Calculated properties

Nb (Im3̄m), in shear on (110) along [1-10], other stresses relaxed; r2SCAN (remark: past the first instability in r2SCAN); strain energy (at 22.8% shear strain): 141.2 meV/atom; strain energy (at 24.5% shear strain): 158.2 meV/atom
N1 Nb1 (Fm3̄m), in biaxial tension in (110), equal strains in the plane, free along its normal; r2SCAN (remark: in r2SCAN the structure is unstable, or nearly so, even before it's strained); strain energy (at 32% biaxial strain): 1824.7 meV/atom